When PdAsS (space group P213, no. 198) (constrained to the NiAsS lattice) is calculated with PBEsol, the nearest-neighbor distance averaged over all atoms is 2.264 Å and the mean distance d_avg of the 6 nearest atoms from the Pd site is 2.346 Å.